According to DFT-PBEsol, the (110) surface of PbSe2 (space group Pa-3) (5.1 Å film) has a mean nearest-neighbour (NN) spacing of 2.501 Å, a separation of the film's two opposite outermost atomic planes of 4.200 Å and a shortest interatomic distance of 2.350 Å. At the DFT-PBEsol level, the (100) surface of Li2PtF6 (space group P42/mnm) (4.6 Å film) shows a mean nearest-neighbour (NN) spacing of 1.867 Å, a separation of the film's two opposite outermost atomic planes of 4.269 Å and a shortest interatomic distance of 1.749 Å. According to DFT-r2SCAN, a V4FeGe3(100) slab (space group #140) (9.4 Å slab) (remark: doubtful) has a mean nearest-neighbour (NN) spacing of 2.485 Å, a separation of the film's two opposite outermost atomic planes of 8.877 Å and a shortest interatomic distance of 2.387 Å. According to DFT-PBEsol, a NiPt(11-20) slab (space group #156) (4.0 Å slab) has a mean nearest-neighbour (NN) spacing of 2.441 Å, a separation of the film's two opposite outermost atomic planes of 2.641 Å and a shortest interatomic distance of 2.245 Å.